Al8PdCd7Cu8S24 in P1, triclinic
functional: r2SCANh
V/N: 20.3 Å³ per atom